DFT results

## Ca2In2S5 (P-3m1), sheet, 1 layer
rSCAN results
remark: doubtful: it includes the strain energy of another functional's geometry
formation enthalpy: -1.48 eV per atom

## Co3Fe3Ni2Pt2 (P4mm)
PBEsol results
lattice parameter a: 2.777 Å
c-axis lattice parameter: 15.22 Å
volumetric mass density: 12.05 g/cm3
mean NN distance: 2.453 Å
shortest interatomic distance: 2.375 Å

## Ga3Al4P6As (Cm), neutral P-on-Ga antisite (site 2 of 3), 28-atom cell
MN12-SX results
computed width of the largest electronic gap close to EF: 1.147 eV
computed highest occupied to lowest unoccupied eigenvalue gap: 0.304 eV

## AuPSr, (100) film, about 8 Å thick (on the ordered crystal's own axes), with Cu for the outermost Au
PBEsol results
D(E) averaged from about 0.2 eV below to about 0.2 eV above EF: 0.292 states/eV per atom